DFT results

an O vacancy with added H and F near the interface of amorphous Al2O3 on amorphous InGaZnO4, 0.6 Å into the amorphous Al2O3 from interface 1
functional: r²SCAN
remark: one site in one model; shallow levels aren't counted
stable defect charge from VBM to CBM of amorphous InGaZnO$_4$: 2 e

H_i at the a-SiO$_2$/a-InGaZnO$_4$ interface (model no. 2), 4.0 Å into the amorphous SiO2 from interface 2, bonded to 1 O at charge +1, bonded to 1 Si at charge -1
functional: HSE
remark: one site in one model; shallow levels aren't counted; its depth differs with its charge
stable defect charge from VBM to CBM of amorphous InGaZnO$_4$: 1 e